Task: estimate the r²SCAN result for SrTlF₅ (C2/c, monoclinic).
Answer: volume 19.0 Å^3/atom

Task: estimate the r²SCAN result for Na3CoMn3S8 (R-3m).
Answer: volume 18.6 Å^3/atom